First-principles data

Formula  Space group  Case  Method  Result
tetragonal Ca2Cu3NiAs4  P-4m2, tetragonal  neutral vacancy on the As sublattice (site 3 of 3), 30-atom host supercell  r²SCAN+SOC  average DOS within approximately ±0.4 eV of the Fermi level 0.441 states/eV per atom
cubic ZrAgZn2  Fm-3m, cubic  -  r²SCAN+SOC  average DOS within approximately ±0.4 eV of the Fermi level 0.401 states/eV per atom
tetragonal Ba5Au2Ga  I4/mcm, tetragonal  neutral vacancy on the Ba sublattice (8-fold site), 32-atom host supercell  r²SCAN+D4+SOC  average DOS within approximately ±0.4 eV of the Fermi level 0.945 states/eV per atom
tetragonal Ti3Pd5  P4/mmm, tetragonal  In incorporated on the Ti sublattice (next to 9 Pd and 5 Ti), 16.7% In substitution  AM05  average DOS within approximately ±0.4 eV of the Fermi level 0.685 states/eV per atom
tetragonal Mg7ScRh2Ag6  I4mm, tetragonal  -  DFT (PBEsol)  average DOS within approximately ±0.4 eV of the Fermi level 0.333 states/eV per atom; E_mix (ref. Sc4RhAg3 and Mg4RhAg3, both P4/mmm) -29.75 meV/atom
monoclinic Sr3Au2Al7  C2/m, monoclinic  -  HSEsol  average DOS within approximately ±0.4 eV of the Fermi level 0.354 states/eV per atom
cubic MnCo2Al  Fm-3m, cubic  Pb incorporated on the Mn sublattice, 25% Pb substitution  r2SCAN meta-GGA  average DOS within approximately ±0.4 eV of the Fermi level 0.689 states/eV per atom; spin polarisation near the Fermi level 5.38 %; total magnetization of the cell 15.13 μB; largest local magnetic moment (spin contribution) 3.236 μB
tetragonal FeAlSi  I4mm, tetragonal  Zn incorporated on the Al sublattice, 1 in every 9 substituted  HSE06 hybrid DFT  average DOS within approximately ±0.4 eV of the Fermi level 0.104 states/eV per atom; spin polarisation near the Fermi level 99.46 %; total magnetization of the cell 8 μB; largest local magnetic moment (spin contribution) 1.379 μB
triclinic Hf2Ti2N3  P-1, triclinic  neutral Ti self-interstitial, 35-atom host supercell  HSE06 hybrid DFT  average DOS within approximately ±0.4 eV of the Fermi level 0.325 states/eV per atom
tetragonal SrAgGe3  I4mm, tetragonal  neutral vacancy on the Ag sublattice, 25-atom host supercell  optPBE-vdW  average DOS within approximately ±0.4 eV of the Fermi level 0.335 states/eV per atom
hexagonal La5Sn3Br  P63/mcm, hexagonal  neutral vacancy on the Sn sublattice, 36-atom host supercell  r²SCAN+SOC  average DOS within approximately ±0.4 eV of the Fermi level 0.830 states/eV per atom
Sr2Au4Ge3Sb  C222  -  WC  average DOS within approximately ±0.4 eV of the Fermi level 0.376 states/eV per atom
orthorhombic TiMo2TaSi4  Pmm2, orthorhombic  neutral vacancy on the Si sublattice (next to 4 Mo, 6 Si, 1 Ta and 1 Ti), 32-atom host supercell  rSCAN  average DOS within approximately ±0.4 eV of the Fermi level 0.515 states/eV per atom
hexagonal Mg2Al3B10  P6/mmm, hexagonal  Ag incorporated on the Mg sublattice, 25% Ag substitution  r2SCAN meta-GGA  average DOS within approximately ±0.4 eV of the Fermi level 0.105 states/eV per atom
orthorhombic SrNiAl2  Cmcm, orthorhombic  Sn incorporated on the Al sublattice, 1 in every 16 substituted  rev-vdW-DF2  average DOS within approximately ±0.4 eV of the Fermi level 0.505 states/eV per atom
tetragonal TiNb2Mo5  I4/mmm, tetragonal  -  HISS  average DOS within approximately ±0.4 eV of the Fermi level 0.657 states/eV per atom